First-principles data

## amorphous GeSe, reaction Ge-Ge + NH3 → Ge-NH2 + H-Ge of one molecule with one Ge-Ge bond, at one 2.5 Å bond picked for a low transition state, with the attacked Ge bonded to 4 Ge, and the leaving Ge to 3 Se and 1 Ge at angles of 92°, 93° and 148° to the bond
transition-state theory on r2SCAN+rVV10 results
remark: not checked against measurements; a learned potential made the glass; may be several orders of magnitude too high; a higher saddle may lie on the way; no tunnelling or back reaction
log10 of the rate constant in s⁻¹ (once the molecule is beside the bond, 25 °C): 0.7
log10 of the rate per bond in s⁻¹ (in equilibrium with the gas at 1 bar, 25 °C): -17.0

## near-surface H out-diffusion in Mo(111), H adlayer at 9.7 atoms nm⁻², 5 per cell, its weakest-bound atom from the most stable site 2.15–4.3 Å deep to the most stable site no deeper than 2.15 Å, other adatoms left on the surface, no tunneling
rev-vdW-DF2 + harmonic transition-state theory results
remark: not checked against measurements
log10 of the rate constant in s⁻¹ (200 °C): 11.7
log10 of the rate constant in s⁻¹ (300 °C): 12.0
log10 of the rate constant in s⁻¹ (400 °C): 12.2

## S migration (outward) at PtSi(011) (Si termination), lattice parameters ordered b < a < c, 1.3 atoms nm⁻² S, S moving from its lowest-energy site at 0–2.37 Å depth up to its lowest-energy site on the surface
BEEF-vdW + harmonic transition-state theory on rescaled rev-vdW-DF2 geometries and vibrations results
remark: not checked against measurements; a host atom moved far off its site; metastable, as a structure with a displaced host atom lies lower; the saddle leads to a state with a displaced host atom
log10 of the rate constant in s⁻¹ (200 °C): 12.5
log10 of the rate constant in s⁻¹ (300 °C): 12.6
log10 of the rate constant in s⁻¹ (400 °C): 12.7

## near-surface P out-diffusion in Rh(100), 1.7 P nm⁻², emergence from the most stable subsurface site (2.15–4.3 Å deep) to the most stable surface site
rev-vdW-DF2 + harmonic transition-state theory results
remark: not checked against measurements; a host atom moved far off its site; the saddle leads to a state with a displaced host atom
log10 of the rate constant in s⁻¹ (200 °C): 7.2
log10 of the rate constant in s⁻¹ (300 °C): 8.2
log10 of the rate constant in s⁻¹ (400 °C): 8.9

## borosilicate glass with four B to 15 Si (modelled as Si30B8O72), reaction Si-O + H2 → Si-H + H-O of one molecule with one Si-O bond, at one 1.63 Å bond picked for a low transition state and for a low product, with the attacked Si bonded to 4 O, and the leaving O to 1 B and 1 Si at an angle of 137° to the bond
transition-state theory on r2SCAN+rVV10 results
remark: not checked against measurements; the glass is a bond-switching model; may be several orders of magnitude too high; no tunnelling or back reaction
log10 of the rate constant in s⁻¹ (once the molecule is beside the bond, 25 °C): -22.2
log10 of the rate per bond in s⁻¹ (in equilibrium with the gas at 1 bar, 25 °C): -29.9

## near-surface S out-diffusion in Pd(111), sulfur at 1.7 atoms per nm², moving from its lowest energy minimum at depths of 2.15 to 4.3 Å to its lowest at depths up to 2.15 Å
r2SCAN+rVV10 + harmonic transition-state theory on rescaled rev-vdW-DF2 geometries and vibrations results
remark: not checked against measurements; the saddle leads to a state with a displaced host atom
log10 of the rate constant in s⁻¹ (200 °C): 5.0
log10 of the rate constant in s⁻¹ (300 °C): 6.5
log10 of the rate constant in s⁻¹ (400 °C): 7.5

## O migration toward the interior of TiSi at its Si/Ti-terminated (210) facet, axes b < c < a, the most weakly bound atom of an adsorbed layer of 10.3 O atoms/nm² (10 per cell), with the others left on the surface, from its most stable site on the surface to that up to 2.15 Å deep
r2SCAN+rVV10 + harmonic transition-state theory on rescaled rev-vdW-DF2 geometries and vibrations results
remark: not checked against measurements
log10 of the rate constant in s⁻¹ (200 °C): 4.2
log10 of the rate constant in s⁻¹ (300 °C): 5.8
log10 of the rate constant in s⁻¹ (400 °C): 6.8

## P diffusing outward at the Si-terminated (111) surface of TiSi2 in the C54 structure, a < b < c convention, 1.5 P nm⁻², emergence from the most stable subsurface site at depth ≤ 2.15 Å to the most stable surface site
BEEF-vdW + harmonic transition-state theory on rescaled rev-vdW-DF2 geometries and vibrations results
remark: not checked against measurements; the clean surface is partly reconstructed; a host atom moved far off its site; metastable, as a structure with a displaced host atom lies over 1 eV lower; the saddle leads to a state with a displaced host atom
log10 of the rate constant in s⁻¹ (200 °C): 5.6
log10 of the rate constant in s⁻¹ (300 °C): 6.8
log10 of the rate constant in s⁻¹ (400 °C): 7.7

## diffusion of subsurface F toward the Si-terminated tetragonal MoSi2(112) surface, surface coverage of 4.8 F atoms per nm², 4 per supercell, most weakly adsorbed atom going from its most favorable site no deeper than 2.15 Å to its most favorable surface site, the rest left on the surface
rev-vdW-DF2 + harmonic transition-state theory results
remark: not checked against measurements; a host atom moved far off its site; the highest saddle may be that of a move along the surface; the saddle leads to a state with a displaced host atom
log10 of the rate constant in s⁻¹ (200 °C): 0.9
log10 of the rate constant in s⁻¹ (300 °C): 3.1
log10 of the rate constant in s⁻¹ (400 °C): 4.7

## B in-diffusion at Si-terminated NiSi2(111), boron coverage 2.0 nm⁻², from the most favorable site on the surface to the most favorable one at most 2.58 Å beneath it
RPBE + harmonic transition-state theory on rescaled rev-vdW-DF2 geometries and vibrations results
remark: not checked against measurements; a lower route may have been missed; rough, as the saddle is mainly a motion of other atoms; the saddle leads to a state with a displaced host atom
log10 of the rate constant in s⁻¹ (200 °C): 5.4
log10 of the rate constant in s⁻¹ (300 °C): 6.7
log10 of the rate constant in s⁻¹ (400 °C): 7.6

## Ga2O3 (amorphous), reaction Ga-O + NH3 → Ga-NH2 + H-O of one molecule with one Ga-O bond, bond selected as typical, Ga–O distance 2.01 Å, first shell of 6 O for the attacked Ga and 3 Ga for the leaving O, Ga–O–Ga angles involving the bond 112°, 136°
transition-state theory on r2SCAN+rVV10 results
remark: not checked against measurements; a learned potential made the glass; other bonds change too; the search is unsure in glasses with a metal; rough, as the saddle's unstable mode wasn't resolved; a higher saddle may lie on the way; no tunnelling or back reaction
log10 of the rate constant in s⁻¹ (once the molecule is beside the bond, 400 °C): 6.3
log10 of the rate constant in s⁻¹ (once the molecule is beside the bond, 900 °C): 9.1

## Si2N2O (amorphous), reaction Si-N + HCl → Si-Cl + H-N of one molecule with one Si-N bond, attack at Si bearing 1 O and 3 N, one 1.76 Å bond chosen as representative, leaving N attached to 3 Si with its other bonds 134° and 139° from it
transition-state theory on r2SCAN+rVV10 results
remark: not checked against measurements; a learned potential made the glass; may be several orders of magnitude too high; no tunnelling or back reaction
log10 of the rate constant in s⁻¹ (once the molecule is beside the bond, 25 °C): 3.9
log10 of the rate per bond in s⁻¹ (in equilibrium with the gas at 1 bar, 25 °C): -44.1

## amorphous WO3, reaction W-O + HF → W-F + H-O of one molecule with one W-O bond, at one 1.69 Å bond picked as typical, with the attacked W bonded to 6 O, and the leaving O to 1 W
transition-state theory on r2SCAN+rVV10 results
remark: not checked against measurements; a learned potential made the glass; its cells are open ones, with large voids; the search is unsure in glasses with a metal; the attacked bond doesn't fully break; no tunnelling or back reaction
log10 of the rate constant in s⁻¹ (once the molecule is beside the bond, 400 °C): 4.5
log10 of the rate per bond in s⁻¹ (in equilibrium with the gas at 1 bar, 400 °C): 1.3
log10 of the rate constant in s⁻¹ (once the molecule is beside the bond, 900 °C): 7.5
log10 of the rate per bond in s⁻¹ (in equilibrium with the gas at 1 bar, 900 °C): 3.2

## amorphous MgSiO3, reaction Mg-O + H2 → Mg-H + H-O of one molecule with one Mg-O bond, at one 1.91 Å bond picked for a low transition state, with the attacked Mg bonded to 5 O, and the leaving O to 1 Si and 2 Mg at angles of 88° and 170° to the bond
transition-state theory on r2SCAN+rVV10 results
remark: not checked against measurements; a learned potential made the glass; other bonds change too; the search is unsure in glasses with a metal; rough, as the saddle's unstable mode wasn't resolved; the attacked bond doesn't fully break; no tunnelling or back reaction
log10 of the rate constant in s⁻¹ (once the molecule is beside the bond, 400 °C): 1.2
log10 of the rate per bond in s⁻¹ (in equilibrium with the gas at 1 bar, 400 °C): -3.3
log10 of the rate constant in s⁻¹ (once the molecule is beside the bond, 900 °C): 5.4
log10 of the rate per bond in s⁻¹ (in equilibrium with the gas at 1 bar, 900 °C): 1.0

## outward diffusion of N at the stepped Ru(10-15) surface, the most weakly bound atom of an adsorbed layer of 4.9 N atoms/nm² (5 per cell), with the others left on the surface, from its most stable site up to 2.15 Å deep to that on the surface
BEEF-vdW + harmonic transition-state theory on rescaled rev-vdW-DF2 geometries and vibrations results
remark: not checked against measurements; a lower route may have been missed
log10 of the rate constant in s⁻¹ (200 °C): 9.0
log10 of the rate constant in s⁻¹ (300 °C): 9.7
log10 of the rate constant in s⁻¹ (400 °C): 10.3

## F in-diffusion at Si-terminated IrSi(011), b<a<c, 1.3 F/nm², from the preferred site on the surface down to the preferred site no deeper than 2.15 Å
BEEF-vdW + harmonic transition-state theory on rescaled rev-vdW-DF2 geometries and vibrations results
remark: not checked against measurements; the saddle leads to a state with a displaced host atom
log10 of the rate constant in s⁻¹ (200 °C): -48.1
log10 of the rate constant in s⁻¹ (300 °C): -37.5
log10 of the rate constant in s⁻¹ (400 °C): -30.1

## GeSe2 (amorphous), reaction Se-Se + H2S → Se-SH + H-Se of one molecule with one Se-Se bond, one 2.34 Å Se–Se bond picked for a low transition state, attacked Se bonded to 1 Se and 1 Ge, leaving Se bonded to 1 Se and 1 Ge at 102° to the bond
transition-state theory on r2SCAN+rVV10 results
remark: not checked against measurements; a learned potential made the glass; other bonds change too; may be several orders of magnitude too high; no tunnelling or back reaction
log10 of the rate constant in s⁻¹ (once the molecule is beside the bond, 25 °C): -13.3
log10 of the rate per bond in s⁻¹ (in equilibrium with the gas at 1 bar, 25 °C): -17.6

## outward diffusion of F at the Ni/Si-terminated NiSi(111) surface, axes b < a < c, the most weakly bound atom of an adsorbed layer of 10.4 F atoms/nm² (8 per cell), with the others left on the surface, from its most stable site up to 2.15 Å deep to that on the surface
rev-vdW-DF2 + harmonic transition-state theory results
remark: not checked against measurements; metastable, as a structure with another adatom moved lies lower; the saddle leads to a state with another adatom moved
log10 of the rate constant in s⁻¹ (200 °C): 11.4
log10 of the rate constant in s⁻¹ (300 °C): 11.6
log10 of the rate constant in s⁻¹ (400 °C): 11.8

## inward diffusion of O at γ-TiAl(110) terminated by Al, indices of the four-atom cell, the most weakly bound atom of an adsorbed layer of 10.2 O atoms/nm² (7 per cell), with the others left on the surface, from its most stable site on the surface to that up to 2.15 Å deep
rev-vdW-DF2 + harmonic transition-state theory results
remark: not checked against measurements; the saddle leads to a state with another adatom moved
log10 of the rate constant in s⁻¹ (200 °C): 3.4
log10 of the rate constant in s⁻¹ (300 °C): 5.1
log10 of the rate constant in s⁻¹ (400 °C): 6.3

## ZrSiO4 (amorphous), reaction Si-O + NH3 → Si-NH2 + H-O of one molecule with one Si-O bond, at one 1.64 Å bond chosen for a low-energy saddle point, where the Si under attack has 4 O neighbours and the leaving O has 1 Si and 2 Zr, its other bonds lying at 100° and 137° to this one
transition-state theory on r2SCAN+rVV10 results
remark: not checked against measurements; a learned potential made the glass; other bonds change too; the search is unsure in glasses with a metal; includes the molecule's move from another atom, where it may react more easily; no tunnelling or back reaction
log10 of the rate constant in s⁻¹ (once the molecule is beside the bond, 400 °C): 4.3
log10 of the rate constant in s⁻¹ (once the molecule is beside the bond, 900 °C): 7.7

## outward diffusion of H at the ferromagnetic Co(0001) surface, the most weakly bound atom of an adsorbed layer of 10.5 H atoms/nm² (5 per cell), with the others left on the surface, from its most stable site 2.15 to 4.3 Å deep to that up to 2.15 Å deep, no tunneling
r2SCAN+rVV10 + harmonic transition-state theory on rescaled rev-vdW-DF2 geometries and vibrations results
remark: not checked against measurements
log10 of the rate constant in s⁻¹ (200 °C): 4.7
log10 of the rate constant in s⁻¹ (300 °C): 6.2
log10 of the rate constant in s⁻¹ (400 °C): 7.2

## TiSi2O6 (amorphous), reaction Ti-O + NH3 → Ti-NH2 + H-O of one molecule with one Ti-O bond, for cleavage of one 2.18 Å bond chosen for its low final-state energy, with attack on Ti bound to 6 O and the leaving O bridging 3 Ti at 92° and 98° to the cleaved bond
transition-state theory on r2SCAN+rVV10 results
remark: not checked against measurements; a learned potential made the glass; other bonds change too; may be several orders of magnitude too high; the search is unsure in glasses with a metal; includes the molecule's move from another atom, where it may react more easily; no tunnelling or back reaction
log10 of the rate constant in s⁻¹ (once the molecule is beside the bond, 25 °C): -4.5

## SnO2 (amorphous), reaction Sn-O + NH3 → Sn-NH2 + H-O of one molecule with one Sn-O bond, single reaction site picked for a low TS: breaking bond 2.01 Å, first shell of attacked Sn 6 O, first shell of leaving O 3 Sn, angles to the bond at leaving atom 132° and 138°
transition-state theory on r2SCAN+rVV10 results
remark: not checked against measurements; a learned potential made the glass; other bonds change too; may be several orders of magnitude too high; the search is unsure in glasses with a metal; includes the molecule's move from another atom, where it may react more easily; the attacked bond doesn't fully break; no tunnelling or back reaction
log10 of the rate constant in s⁻¹ (once the molecule is beside the bond, 25 °C): 6.5

## inward diffusion of C at the Ti(0001) surface, 1.9 C atoms/nm², from its most stable site on the surface to that up to 2.15 Å deep
RPBE + harmonic transition-state theory on rescaled rev-vdW-DF2 geometries and vibrations results
remark: the same calculation in rev-vdW-DF2 missed its lab check; magnetic, but relaxed without spin
log10 of the rate constant in s⁻¹ (200 °C): 10.8
log10 of the rate constant in s⁻¹ (300 °C): 11.2
log10 of the rate constant in s⁻¹ (400 °C): 11.5

## near-surface H out-diffusion in Cu(100), H adlayer at 15.4 atoms nm⁻², 9 per cell, its weakest-bound atom from the most stable site 2.15–4.3 Å deep to the most stable site no deeper than 2.15 Å, other adatoms left on the surface, no tunneling
RPBE + harmonic transition-state theory on rescaled rev-vdW-DF2 geometries and vibrations results
remark: not checked against measurements; metastable, as a structure with another adatom moved lies lower; the saddle leads to a state with another adatom moved
log10 of the rate constant in s⁻¹ (200 °C): 10.2
log10 of the rate constant in s⁻¹ (300 °C): 10.7
log10 of the rate constant in s⁻¹ (400 °C): 11.0

## HfAl2O5 (amorphous), reaction Hf-O + NH3 → Hf-NH2 + H-O of one molecule with one Hf-O bond, one reaction site selected for a low transition state, bond length 3.89 Å, 6 O on the attacked Hf, 1 Al and 2 Hf on the leaving O, angles to that bond at O of 64°, 67° and 134°
transition-state theory on r2SCAN+rVV10 results
remark: not checked against measurements; a learned potential made the glass; other bonds change too; the search is unsure in glasses with a metal; the attacked bond doesn't fully break; a higher saddle may lie on the way; no tunnelling or back reaction
log10 of the rate constant in s⁻¹ (once the molecule is beside the bond, 400 °C): 10.3
log10 of the rate constant in s⁻¹ (once the molecule is beside the bond, 900 °C): 11.5

## near-surface B out-diffusion in W(110), from the preferred subsurface site in the top 2.15 Å to the preferred adsorption site, at 1.8 B atoms per nm²
rev-vdW-DF2 + harmonic transition-state theory results
remark: not checked against measurements; a lower route may have been missed
log10 of the rate constant in s⁻¹ (200 °C): -1.2
log10 of the rate constant in s⁻¹ (300 °C): 1.4
log10 of the rate constant in s⁻¹ (400 °C): 3.2

## inward F diffusion at the ε-TaN(10-11) surface with N termination, fluorine coverage 1.2 nm⁻², from the most favorable site on the surface to the most favorable one at most 2.15 Å beneath it
RPBE + harmonic transition-state theory on rescaled rev-vdW-DF2 geometries and vibrations results
remark: not checked against measurements; rough, as the saddle is mainly a motion of other atoms; the saddle leads to a state with a displaced host atom
log10 of the rate constant in s⁻¹ (200 °C): -42.5
log10 of the rate constant in s⁻¹ (300 °C): -33.0
log10 of the rate constant in s⁻¹ (400 °C): -26.3

## organosilicate glass (SiCOH) with one methyl group to each Si (modelled as Si22C22O33H66), reaction Si-O + H2S → Si-SH + H-O of one molecule with one Si-O bond, at one 1.62 Å bond picked as typical, with the attacked Si bonded to 3 O and 1 C, and the leaving O to 2 Si at an angle of 148° to the bond
transition-state theory on r2SCAN+rVV10 results
remark: not checked against measurements; the glass is a bond-switching model; may be several orders of magnitude too high; rough, as the saddle's unstable mode wasn't resolved; no tunnelling or back reaction
log10 of the rate constant in s⁻¹ (once the molecule is beside the bond, 25 °C): -24.7
log10 of the rate per bond in s⁻¹ (in equilibrium with the gas at 1 bar, 25 °C): -25.7

## inward diffusion of O at the Al-terminated NiAl(100) surface, 1.5 O atoms/nm², from its most stable site on the surface to that up to 2.15 Å deep
BEEF-vdW + harmonic transition-state theory on rescaled rev-vdW-DF2 geometries and vibrations results
remark: not checked against measurements; run without spin, though it may be magnetic
log10 of the rate constant in s⁻¹ (200 °C): -24.0
log10 of the rate constant in s⁻¹ (300 °C): -17.5
log10 of the rate constant in s⁻¹ (400 °C): -13.0

## inward diffusion of C at the ferromagnetic Ni(111) surface, 2.1 C atoms/nm², from its most stable site up to 2.15 Å deep to that 2.15 to 4.3 Å deep
BEEF-vdW + harmonic transition-state theory on rescaled rev-vdW-DF2 geometries and vibrations results
remark: the same calculation in rev-vdW-DF2 missed its lab check
log10 of the rate constant in s⁻¹ (200 °C): -9.4
log10 of the rate constant in s⁻¹ (300 °C): -5.5
log10 of the rate constant in s⁻¹ (400 °C): -2.7

## C migration toward the interior of Ti5Si3 at its Si/Ti-terminated (0001) facet, C areal density 2.1 nm⁻², from the energetically preferred site in the top 2.15 Å to that 2.15–4.3 Å below the surface
BEEF-vdW + harmonic transition-state theory on rescaled rev-vdW-DF2 geometries and vibrations results
remark: not checked against measurements
log10 of the rate constant in s⁻¹ (200 °C): -25.0
log10 of the rate constant in s⁻¹ (300 °C): -18.3
log10 of the rate constant in s⁻¹ (400 °C): -13.7